Computed values

Cl atom transfer from adsorbed Al(CH2CHCH2)Cl to the Al-terminated Ni2Al3(10-11) surface, leaving Al(CH2CHCH2)* by rev-vdW-DF2 → d(Al–Cl) at the transition state for the bond being cleaved 3.17 Å, ν_imag of the transition state (magnitude, slab frozen) 57 cm⁻¹, Bader charge on the adsorbate in the transition state (net) -2.00 e, change in forward activation energy on including zero-point energy -0.01 eV